First-principles data

compound	symmetry	case	functional	result
Sr2HfZrO6 (strontium hafnium zirconium oxide)	No. 127	-	DFT-PBEsol	volume 14 Å3/atom
Co-Fe compound CoFe	No. 187	(11-20) surface plane, t_film = 7.5 Å	DFT-r2SCAN	mean density of states in a window of roughly ±0.2 eV centred on EF 0.591 states/eV per atom; maximum atom-resolved spin moment 3.160 μ_B
Y2Al5InN8 (yttrium aluminum indium nitride)	No. 166	-	PET-OMAD-S+D3(BJ) (machine-learned potential)	ΔEf -1.2 eV atom⁻¹
fluorite-type strontium dichloride	No. 225	(110) surface plane, t_film = 7.3 Å	DFT-r2SCAN	EA 1.2 eV